Computed values

With ensemble Monte Carlo (on r2SCAN's valleys corrected by HSE06), we obtain for MgGeSe3 (#6) (bands: hse06, direction: fastest, kelvin: 300, field: 100, length: 50) (remark: with couplings borrowed from higher states) an electron drift mobility in the field direction from Monte Carlo simulation of 230 cm²/(V s).
With ensemble Monte Carlo (on r2SCAN's valleys corrected by HSE06), we obtain for Cd2GaAlSb2Te2 (#6) (bands: hse06, direction: fastest, kelvin: 300, field: 100, length: 50) an electron drift mobility in the field direction from Monte Carlo simulation of 2800 cm²/(V s).